Q: What does r²SCAN+rVV10 give for an orthorhombic (Pca2_1) Hf0.5Zr0.5O2(001) ferroelectric capacitor with Ti-terminated TiN(111) electrodes at zero bias (8 cation planes thick, ordered alloy, rock-salt TiN strained to fit the film, abrupt single-domain model, polarization counted from cubic fluorite, with 1/2 O added and 1/2 H added for each outermost cation at its top interface, polarized away from the top interface, at the interface that the polarization points toward) (remark: not checked against measurements; the film became distorted at an interface; the film reconstructed here)?
A: The areal density of contacts from the film's Zr to the electrode's Ti is 13.9 per nm², the shortest length of contacts from the film's Zr to the electrode's Ti is 2.88 Å and the mean length of contacts from the film's Zr to the electrode's Ti is 3.37 Å.